Compound  Space group  Case  Method  Remark  Result
MoSi2  #139  Si vacancy defect (VSi)  RPBE  the same calculation in r2SCAN missed its lab check on diffusion in compounds; may not be converged with the cell's size  effective energy of formation of the defect at 300 °C, stoichiometric crystal 2.11 eV
the reaction Ir(MeCp)(cod)* → Ir(cyclo[CCH2CH2CHCHCH2CH2CH])(MeCp)* + H* on Ir(100)  -  cod: 1,5-cyclooctadiene  harmonic transition-state theory on RPBE//rev-vdW-DF2  -  200 °C forward rate constant, log10(k/s⁻¹) 5.0; 300 °C forward rate constant, log10(k/s⁻¹) 6.4; 400 °C forward rate constant, log10(k/s⁻¹) 7.5; log10 of the fraction of gas-phase collisions with the surface that lead to reaction at 300 °C -12.6